First-principles data

Within r²SCAN, Sc6Li2CdGa3 (Immm) is found to have an average distance between Li and its 8 nearest neighbours of 2.930 Å.